Calculated properties

DD-r2SCANH gives tetragonal cesium palladium cadmium bromide (Cs2PdCdBr6) (space group I4/mmm, No. 139) a threshold energy for strong absorption (10 per micrometer) of 2.498 eV, a reflectance R at λ = 589 nm of 16.67 %, a refractive index n (λ = 589 nm) of 2.380, a k at 589 nm of 0.000, a refractive index n (λ = 193 nm) of 1.554 and a k at 193 nm of 0.214.